Computed values

PET-OMAD-S+D3(BJ) (machine-learned potential) run on rhombohedral In2Ga3P5(11-20) surface in R3m, no. 160, film thickness 5.9 Å finished: surface energy = 1.06 J/m2
PET-OMat-S (machine-learned potential) run on δ′-NbN in P63/mmc, (10-10) surface, 10.2 Å film finished: surface energy = 1.76 J/m2
MACE-MPA-0 (machine-learned potential) run on half-Heusler YNiBi, Bi-site Se, on 1 of 8 sublattice sites finished: substitution energy = -0.03 eV
PBEsol run on Cd2SnO4 in Pbam, (010) surface, 5.0 Å film finished: surface energy = 0.94 J/m2